Relaxed structures from a DFT study of Cd on Ga's site at the Ga core of the 90° Shockley partial in GaSb (F-43m)

They can include metastable forms and reference structures, such as a clean host or a free molecule. Learned potentials proposed many of the starting structures, and made any amorphous part.

The defect in the dipole's cell (CdGa287Sb288, charge +1), relaxed in r2SCAN:
576
Lattice="21.2393 -21.3152 0.0118 23.7565 21.3152 -0.032 0 0 17.3492" pbc="T T T"
Ga 19.491 -13.751 0.005
Sb 11.882 -11.109 0.016
Sb 19.446 -11.088 0.008
Ga 21.955 -10.207 0.004
Sb 29.424 -7.554 0
Sb 21.981 -7.546 0.011
Ga 9.308 -6.664 0.019
Ga 24.488 -6.655 0.006
Ga 31.915 -6.692 0.022
Ga 16.974 -6.645 0
Sb 9.22 -4.003 0.022
Sb 24.601 -3.994 0.008
Sb 31.963 -4.043 0.02
Ga 4.162 -3.102 0.003
Ga 19.64 -3.105 0.004
Ga 27.112 -3.095 -0.002
Sb 19.974 -0.455 0
Sb 3.876 -0.436 0.008
Sb 22.846 3.104 0.004
Sb 38.359 3.062 -0.001
Sb 15.534 3.252 0.035
Ga 25.373 4.01 0
Ga 40.857 4.018 -0.02
Ga 18.01 4.073 0.025
Sb 33.098 6.596 0.021
Sb 18.075 6.703 0.02
Sb 25.496 6.666 0.001
Ga 28.02 7.542 0.002
Ga 35.63 7.512 -0.01
Ga 13.137 7.588 0.001
Ga 20.559 7.576 0.007
Sb 13.127 10.209 -0.005
Sb 20.58 10.221 0.006
Sb 28.06 10.205 -0.003
Ga 15.614 11.064 0.035
Ga 23.067 11.115 -0.006
Ga 30.579 11.083 0.009
Sb 23.03 13.771 -0.012
Sb 30.553 13.752 -0.009
Ga 18.058 14.583 -0.014
Ga 25.523 14.66 -0.018
Sb 25.421 17.319 -0.028
Ga 20.408 18.186 -0.023
Ga 8.585 0.462 0.089
Ga 33.074 3.904 0.068
Sb 15.585 13.697 0.073
Ga 34.464 -3.255 0.189
Ga 14.941 0.698 0.388
Sb 34.986 -0.677 0.693
Ga 12.704 0.688 1.483
Sb 37.628 -0.652 1.911
Sb 13.246 -3.892 2.037
Sb 28.191 -14.613 2.148
Ga 13.177 -6.579 2.109
Sb 31.093 -0.495 2.125
Ga 26.261 0.461 2.096
Ga 42.542 0.474 2.11
Sb 11.893 3.177 2.079
Ga 7.033 4.066 2.116
Ga 9.41 7.617 2.118
Sb 21.66 17.295 2.143
Ga 24.129 18.199 2.134
Sb 23.815 20.86 2.106
Sb 18.405 -18.191 2.165
Ga 20.897 -17.294 2.162
Sb 20.762 -14.641 2.167
Ga 15.662 -13.798 2.174
Ga 23.255 -13.758 2.16
Sb 15.652 -11.109 2.169
Sb 23.203 -11.101 2.168
Sb 30.624 -11.077 2.154
Ga 33.124 -10.269 2.171
Ga 10.625 -10.187 2.192
Ga 18.176 -10.208 2.178
Ga 25.691 -10.201 2.169
Sb 33.112 -7.646 2.172
Sb 10.639 -7.493 2.181
Sb 18.206 -7.532 2.187
Sb 25.71 -7.549 2.173
Ga 20.735 -6.657 2.18
Ga 28.203 -6.666 2.166
Sb 5.459 -3.976 2.184
Sb 20.852 -3.992 2.188
Sb 28.293 -4.011 2.169
Ga 38.004 -3.266 2.166
Ga 30.789 -3.151 2.191
Ga 23.38 -3.093 2.172
Ga 7.968 -3.038 2.219
Ga 15.866 -3.049 2.157
Sb 23.706 -0.443 2.154
Ga 5.09 0.454 2.219
Ga 18.908 0.453 2.219
Sb 4.605 3.098 2.156
Sb 19.157 3.108 2.191
Sb 26.629 3.105 2.156
Ga 36.941 3.854 2.162
Ga 21.651 4.007 2.181
Ga 29.203 3.963 2.162
Ga 14.3 4.174 2.161
Sb 29.293 6.637 2.162
Sb 36.89 6.561 2.151
Sb 21.767 6.661 2.175
Sb 14.361 6.78 2.187
Ga 31.84 7.494 2.203
Ga 16.856 7.579 2.188
Ga 24.264 7.565 2.171
Sb 16.86 10.208 2.197
Sb 24.306 10.223 2.166
Sb 31.868 10.188 2.175
Ga 19.336 11.098 2.175
Ga 26.811 11.113 2.163
Sb 19.295 13.743 2.17
Sb 26.789 13.776 2.155
Ga 21.77 14.642 2.157
Ga 29.297 14.674 2.161
Ga 35.587 -6.804 2.281
Sb 16.421 -0.433 2.262
Sb 34.29 3.006 2.291
Sb 35.559 -4.175 2.378
Sb 7.679 -0.37 2.399
Ga 33.543 0.444 2.61
Sb 12.71 -0.4 3.946
Ga 12.074 -2.995 4.242
Sb 41.246 -0.46 4.219
Ga 29.856 0.448 4.245
Ga 38.668 0.453 4.189
Sb 22.134 -18.203 4.336
Ga 24.608 -17.303 4.336
Sb 24.484 -14.654 4.335
Sb 16.977 -14.649 4.338
Ga 19.49 -13.76 4.336
Ga 26.958 -13.76 4.332
Sb 19.447 -11.097 4.341
Sb 26.904 -11.116 4.336
Ga 14.396 -10.173 4.333
Ga 21.956 -10.214 4.338
Ga 29.381 -10.237 4.327
Sb 21.982 -7.553 4.344
Sb 29.375 -7.608 4.336
Sb 14.414 -7.48 4.316
Ga 31.876 -6.84 4.339
Ga 24.484 -6.654 4.34
Ga 9.388 -6.52 4.349
Sb 31.876 -4.225 4.334
Sb 24.594 -3.997 4.34
Sb 9.413 -3.808 4.346
Ga 4.112 -3.122 4.335
Ga 27.1 -3.104 4.334
Sb 3.748 -0.464 4.308
Sb 27.362 -0.45 4.311
Ga 1.245 0.459 4.3
Sb 15.447 3.108 4.295
Sb 22.868 3.106 4.344
Sb 38.331 3.095 4.313
Sb 8.21 3.239 4.314
Ga 17.931 3.995 4.349
Ga 25.394 4.007 4.331
Ga 40.857 4.006 4.297
Ga 10.666 4.139 4.253
Sb 25.515 6.67 4.331
Sb 10.657 6.761 4.264
Ga 20.528 7.539 4.341
Ga 35.633 7.491 4.332
Ga 13.13 7.62 4.349
Ga 28.039 7.557 4.327
Sb 13.12 10.24 4.349
Sb 20.562 10.189 4.337
Sb 28.088 10.23 4.325
Ga 23.047 11.094 4.334
Ga 30.611 11.133 4.333
Sb 23.011 13.749 4.327
Sb 30.62 13.821 4.321
Ga 18.056 14.603 4.347
Ga 25.501 14.639 4.319
Sb 25.385 17.294 4.306
Ga 20.414 18.203 4.305
Sb 11.887 -11.127 4.351
Ga 16.956 -6.614 4.36
Sb 39.22 -4.065 4.358
Sb 17.045 -3.939 4.379
Ga 19.618 -3.087 4.361
Sb 19.985 -0.441 4.441
Ga 15.185 0.436 4.422
Ga 22.533 0.456 4.371
Sb 30.429 3.06 4.359
Sb 18.04 6.647 4.352
Sb 33.092 6.584 4.404
Ga 15.622 11.045 4.373
Sb 15.605 13.67 4.41
Ga 34.286 -3.282 4.544
Ga 33.056 3.891 4.466
Ga 8.809 0.675 4.633
Sb 33.795 -0.69 5.069
Ga 11.068 0.665 5.689
Sb 31.141 -0.666 6.263
Sb 37.677 -0.501 6.424
Ga 42.491 0.457 6.403
Sb 11.824 3.148 6.382
Ga 9.42 7.596 6.446
Sb 23.793 20.864 6.433
Sb 18.371 -18.203 6.505
Ga 20.869 -17.306 6.508
Sb 20.745 -14.65 6.511
Sb 28.187 -14.608 6.514
Ga 23.241 -13.767 6.51
Ga 15.711 -13.745 6.51
Sb 15.676 -11.073 6.502
Sb 23.19 -11.11 6.512
Sb 30.628 -11.086 6.491
Ga 10.625 -10.192 6.515
Ga 18.197 -10.196 6.512
Ga 25.678 -10.215 6.503
Ga 33.115 -10.236 6.526
Sb 25.692 -7.566 6.51
Sb 33.108 -7.613 6.534
Sb 10.636 -7.498 6.509
Sb 18.224 -7.531 6.515
Ga 20.748 -6.656 6.516
Ga 28.184 -6.703 6.508
Ga 13.165 -6.566 6.5
Sb 28.245 -4.061 6.509
Sb 5.422 -4.017 6.493
Sb 20.864 -3.996 6.521
Sb 13.212 -3.873 6.497
Ga 30.736 -3.266 6.483
Ga 37.966 -3.165 6.507
Ga 7.913 -3.064 6.477
Ga 23.392 -3.098 6.515
Sb 7.319 -0.447 6.489
Sb 23.722 -0.449 6.54
Ga 4.845 0.45 6.51
Ga 26.237 0.478 6.508
Sb 4.597 3.112 6.492
Sb 19.127 3.095 6.52
Sb 26.609 3.118 6.512
Ga 14.305 4.019 6.47
Ga 21.638 3.991 6.508
Ga 29.163 4.001 6.5
Ga 37.05 3.983 6.521
Ga 7.038 4.073 6.509
Sb 36.958 6.65 6.498
Sb 14.332 6.666 6.492
Sb 21.757 6.65 6.508
Sb 29.278 6.663 6.506
Ga 16.818 7.535 6.517
Ga 24.26 7.546 6.5
Ga 31.817 7.533 6.539
Sb 16.843 10.175 6.538
Sb 24.299 10.205 6.499
Sb 31.859 10.212 6.51
Ga 19.326 11.063 6.505
Ga 26.805 11.09 6.494
Sb 19.297 13.707 6.5
Sb 26.772 13.75 6.485
Ga 21.761 14.642 6.492
Ga 29.277 14.64 6.481
Sb 21.653 17.3 6.48
Ga 24.123 18.202 6.473
Ga 35.596 -6.793 6.583
Sb 35.568 -4.164 6.648
Ga 15.802 -3.014 6.569
Ga 18.679 0.456 6.603
Sb 34.526 3.061 6.633
Sb 16.082 -0.355 6.763
Ga 35.247 0.491 6.939
Sb 11.021 -0.422 8.175
Ga 38.913 0.435 8.549
Ga 30.127 0.451 8.547
Ga 10.661 4.108 8.541
Ga 11.696 -3.009 8.555
Sb 27.538 -0.455 8.604
Sb 41.399 -0.465 8.618
Ga 8.536 0.408 8.627
Sb 8.261 3.094 8.636
Sb 30.47 3.09 8.638
Sb 10.642 6.731 8.609
Ga 13.127 7.572 8.649
Sb 25.397 17.303 8.641
Sb 22.135 -18.207 8.676
Ga 24.613 -17.31 8.679
Sb 24.496 -14.653 8.676
Sb 16.981 -14.64 8.683
Ga 19.49 -13.751 8.685
Ga 26.959 -13.713 8.673
Sb 11.883 -11.11 8.69
Sb 19.446 -11.088 8.686
Sb 26.921 -11.072 8.674
Ga 14.401 -10.192 8.675
Ga 21.955 -10.207 8.683
Ga 29.411 -10.199 8.662
Sb 29.425 -7.556 8.676
Sb 14.432 -7.507 8.657
Sb 21.981 -7.546 8.689
Ga 9.302 -6.656 8.669
Ga 24.488 -6.655 8.684
Ga 31.916 -6.691 8.695
Ga 16.972 -6.643 8.689
Sb 39.21 -4.096 8.653
Sb 9.21 -3.996 8.65
Sb 17.078 -3.978 8.698
Sb 24.602 -3.994 8.686
Sb 31.964 -4.043 8.693
Ga 4.133 -3.12 8.67
Ga 19.632 -3.106 8.696
Ga 27.112 -3.095 8.676
Sb 3.747 -0.464 8.713
Sb 19.954 -0.456 8.728
Ga 1.217 0.447 8.674
Ga 22.484 0.457 8.69
Sb 22.841 3.101 8.686
Sb 38.359 3.06 8.676
Sb 15.516 3.243 8.683
Ga 33.076 3.904 8.742
Ga 25.37 4.008 8.68
Ga 40.856 4.016 8.659
Ga 17.998 4.06 8.685
Sb 33.099 6.596 8.695
Sb 18.065 6.693 8.686
Sb 25.493 6.663 8.677
Ga 28.018 7.539 8.677
Ga 35.632 7.511 8.664
Ga 20.55 7.566 8.676
Sb 13.123 10.197 8.66
Sb 20.572 10.212 8.678
Sb 28.058 10.201 8.67
Ga 15.609 11.057 8.704
Ga 23.058 11.105 8.666
Ga 30.577 11.08 8.68
Sb 15.583 13.692 8.744
Sb 30.549 13.748 8.658
Sb 23.017 13.76 8.66
Ga 18.056 14.58 8.66
Ga 25.508 14.646 8.654
Ga 20.407 18.185 8.653
Ga 34.467 -3.254 8.863
Ga 14.945 0.683 9.018
Sb 34.991 -0.677 9.367
Ga 12.608 0.763 9.906
Sb 37.63 -0.653 10.588
Sb 13.174 -3.834 10.718
Sb 11.888 3.225 10.685
Sb 18.402 -18.193 10.847
Ga 20.893 -17.296 10.848
Sb 20.762 -14.643 10.847
Sb 28.197 -14.622 10.82
Ga 23.255 -13.759 10.845
Sb 15.652 -11.11 10.847
Sb 23.205 -11.103 10.846
Sb 30.63 -11.09 10.825
Ga 33.127 -10.272 10.837
Ga 25.692 -10.202 10.848
Sb 25.713 -7.55 10.849
Sb 33.113 -7.649 10.842
Sb 10.625 -7.488 10.842
Ga 28.206 -6.669 10.842
Ga 13.15 -6.54 10.787
Sb 5.419 -4.021 10.845
Sb 28.298 -4.014 10.843
Ga 38.006 -3.267 10.841
Ga 7.915 -3.099 10.824
Ga 15.806 -3.056 10.846
Sb 31.099 -0.496 10.798
Sb 23.71 -0.445 10.841
Ga 26.265 0.461 10.776
Ga 42.532 0.472 10.807
Sb 4.631 3.094 10.827
Sb 26.629 3.104 10.833
Ga 36.941 3.854 10.838
Ga 29.204 3.963 10.837
Ga 7.073 4.054 10.796
Ga 14.3 4.196 10.801
Sb 29.292 6.636 10.837
Sb 36.889 6.562 10.827
Sb 21.752 6.653 10.848
Sb 14.36 6.797 10.845
Ga 9.419 7.599 10.78
Ga 24.253 7.554 10.844
Sb 24.293 10.21 10.84
Sb 31.864 10.186 10.847
Ga 19.336 11.098 10.847
Ga 26.798 11.095 10.836
Sb 19.294 13.742 10.844
Sb 26.768 13.753 10.827
Ga 21.768 14.64 10.833
Ga 29.273 14.639 10.828
Sb 21.658 17.292 10.82
Ga 24.128 18.194 10.814
Sb 23.8 20.855 10.822
Ga 15.661 -13.799 10.851
Ga 10.621 -10.183 10.86
Ga 18.175 -10.21 10.857
Sb 18.206 -7.535 10.87
Ga 20.735 -6.66 10.86
Sb 20.853 -3.996 10.871
Ga 30.793 -3.153 10.865
Ga 23.382 -3.095 10.852
Sb 7.586 -0.465 10.874
Ga 5.044 0.438 10.854
Ga 18.813 0.456 10.931
Sb 19.126 3.103 10.865
Ga 21.632 3.999 10.858
Ga 31.839 7.493 10.877
Ga 16.857 7.582 10.853
Sb 16.86 10.21 10.867
Ga 35.588 -6.805 10.954
Sb 16.28 -0.426 10.991
Sb 34.291 3.007 10.965
Sb 35.56 -4.176 11.052
Ga 33.547 0.444 11.283
Sb 12.262 -0.332 12.552
Ga 11.931 -2.995 12.93
Sb 41.24 -0.461 12.91
Ga 29.865 0.448 12.918
Ga 38.663 0.452 12.871
Ga 10.7 4.161 12.882
Sb 10.687 6.78 12.94
Sb 22.153 -18.207 13.013
Ga 24.632 -17.316 13.007
Sb 16.977 -14.653 13.013
Sb 24.496 -14.664 13.011
Ga 19.489 -13.763 13.013
Ga 26.97 -13.766 13.004
Sb 11.88 -11.12 13.023
Sb 19.449 -11.102 13.016
Sb 26.911 -11.121 13.01
Ga 14.389 -10.167 13.003
Ga 21.958 -10.218 13.015
Ga 29.389 -10.246 12.999
Sb 21.987 -7.558 13.019
Sb 29.38 -7.615 13.009
Sb 14.402 -7.469 12.981
Ga 31.879 -6.843 13.012
Ga 24.488 -6.657 13.015
Ga 9.36 -6.556 13.015
Ga 16.948 -6.612 13.036
Sb 31.878 -4.228 13.008
Sb 39.223 -4.063 13.035
Sb 24.602 -4.002 13.013
Sb 9.325 -3.859 13
Ga 4.126 -3.13 13.012
Ga 19.604 -3.088 13.035
Ga 27.107 -3.106 13.007
Sb 3.805 -0.467 13.005
Sb 27.375 -0.453 12.983
Ga 1.286 0.457 12.995
Cd 9.066 0.519 13.021
Ga 22.512 0.455 13.044
Sb 15.401 3.148 12.969
Sb 22.857 3.102 13.019
Sb 30.432 3.061 13.034
Sb 38.328 3.095 12.99
Sb 8.294 3.214 12.964
Ga 17.918 3.995 13.028
Ga 25.387 4.003 13.004
Ga 40.854 4.003 12.975
Sb 18.028 6.65 13.026
Sb 25.507 6.665 13.005
Ga 20.522 7.536 13.015
Ga 28.032 7.549 13.001
Ga 35.63 7.496 13.006
Ga 13.152 7.644 13.017
Sb 20.559 10.189 13.011
Sb 28.077 10.219 12.999
Sb 13.129 10.258 13.021
Ga 15.631 11.054 13.046
Ga 23.046 11.092 13.009
Ga 30.601 11.114 13.007
Sb 23.012 13.749 13.002
Sb 30.598 13.797 12.991
Ga 18.061 14.608 13.022
Ga 25.502 14.637 12.995
Sb 25.393 17.294 12.984
Ga 20.417 18.204 12.984
Sb 17.027 -3.936 13.051
Sb 19.95 -0.44 13.119
Ga 14.962 0.506 13.107
Ga 33.057 3.892 13.14
Sb 33.091 6.586 13.078
Sb 15.609 13.677 13.085
Ga 34.287 -3.284 13.218
Sb 33.796 -0.692 13.742
Sb 31.145 -0.668 14.938
Ga 11.616 0.732 14.884
Sb 13.184 -3.869 15.142
Sb 37.668 -0.502 15.101
Ga 5.054 0.443 15.143
Ga 42.508 0.459 15.083
Sb 11.861 3.319 15.102
Ga 7.093 4.058 15.147
Ga 9.435 7.592 15.126
Sb 23.821 20.868 15.118
Sb 18.377 -18.203 15.179
Ga 20.877 -17.309 15.177
Sb 20.75 -14.653 15.184
Sb 28.208 -14.618 15.182
Ga 23.247 -13.772 15.18
Ga 15.708 -13.746 15.18
Sb 15.674 -11.075 15.167
Sb 23.194 -11.114 15.185
Sb 30.636 -11.089 15.168
Ga 10.62 -10.19 15.192
Ga 18.196 -10.2 15.182
Ga 25.681 -10.219 15.176
Ga 33.12 -10.235 15.204
Sb 25.695 -7.569 15.184
Sb 33.109 -7.611 15.21
Sb 10.622 -7.496 15.186
Sb 18.226 -7.536 15.182
Ga 20.75 -6.66 15.185
Ga 28.187 -6.706 15.18
Ga 13.15 -6.568 15.166
Sb 28.248 -4.064 15.183
Sb 5.432 -4.019 15.177
Sb 20.868 -4.001 15.184
Ga 30.738 -3.268 15.157
Ga 37.964 -3.165 15.183
Ga 7.934 -3.104 15.194
Ga 23.396 -3.101 15.183
Ga 15.775 -3.002 15.232
Sb 7.589 -0.461 15.213
Sb 23.734 -0.453 15.196
Ga 26.246 0.478 15.172
Sb 4.651 3.098 15.153
Sb 19.111 3.096 15.198
Sb 26.61 3.119 15.183
Ga 21.628 3.991 15.182
Ga 29.164 4 15.173
Ga 37.046 3.985 15.196
Ga 14.375 4.099 15.183
Sb 14.351 6.728 15.18
Sb 21.752 6.651 15.183
Sb 29.276 6.662 15.18
Sb 36.955 6.652 15.172
Ga 24.257 7.546 15.175
Ga 31.816 7.532 15.215
Ga 16.843 7.563 15.201
Sb 16.854 10.197 15.215
Sb 24.299 10.206 15.174
Sb 31.856 10.21 15.186
Ga 19.337 11.075 15.182
Ga 26.805 11.09 15.17
Sb 19.306 13.718 15.176
Sb 26.775 13.752 15.162
Ga 21.77 14.65 15.169
Ga 29.282 14.637 15.158
Sb 21.665 17.306 15.157
Ga 24.138 18.206 15.152
Ga 35.597 -6.793 15.259
Sb 35.567 -4.164 15.324
Ga 18.615 0.461 15.26
Sb 34.524 3.062 15.308
Sb 15.975 -0.332 15.421
Ga 35.241 0.491 15.616
Sb 11.078 -0.484 17.147
Ga 38.909 0.437 17.219
Ga 30.127 0.45 17.221
Sb 22.151 -18.208 17.34
Ga 24.631 -17.318 17.331
Sb 24.505 -14.659 17.343
Ga 26.967 -13.719 17.337
Sb 26.924 -11.076 17.346
Ga 14.403 -10.2 17.34
Ga 29.411 -10.197 17.334
Sb 14.437 -7.52 17.313
Sb 39.211 -4.094 17.327
Sb 17.086 -3.98 17.342
Ga 11.735 -3.103 17.263
Sb 27.537 -0.455 17.275
Sb 41.394 -0.465 17.285
Ga 1.303 0.452 17.331
Ga 22.497 0.46 17.333
Sb 8.28 3.127 17.326
Sb 30.469 3.09 17.312
Ga 10.684 4.135 17.322
Sb 10.651 6.754 17.307
Sb 16.98 -14.638 17.353
